Calculated properties

When Ti4AlN2 [Cmcm] is calculated with r²SCAN, the shear modulus is 120 GPa and the Young's modulus is 295 GPa.
We ran r²SCAN on VTiI6 [R3, #146] and found that its shear modulus is 7 GPa and its Young's modulus is 17 GPa.
We ran r²SCAN on Ni2LiP2 [I4/mmm, #139] and found that its shear modulus is 48 GPa and its Young's modulus is 129 GPa.
We ran r²SCAN on CdTi3N2 [P63/mmc] and found that its shear modulus is 107 GPa and its Young's modulus is 264 GPa.